{"formula": "RuAl", "sg": "#221", "case": "uniaxial strain εzz, z ⊥ (110), εxx = εyy = εxy = 0", "xc": "r²SCAN", "remark": "run without spin, though a magnetic state lies lower at the highest stress", "distance between the Ru-Al neighbours that the load stretches most (at 15% tensile strain) [Å]": 2.846}